r²SCAN predicts that Ba3Ru2O9 (R-3c) has a bulk modulus of 78 GPa. r²SCAN predicts that Mg3WN4 (No. 31) has a bulk modulus of 130 GPa.